Calculated properties

## MoSi$_2$ (molybdenum disilicide), ledge along [1$\bar{1}$0] on the (110)-oriented surface, C11b structure, unreconstructed, one layer high, from the vicinal (2 2 -1) surface with terraces 15.6 Å wide, second lowest-energy edge termination in PBEsol at midway chemical potentials, whose least coordinated atom is Si with 5 neighbours, stoichiometric
r²SCAN+rVV10 on rescaled PBEsol geometries results
remark: this method missed its lab check
step energy per repeat unit along the edge: 719 meV
formation energy per unit length of step edge: 158.8 meV/Å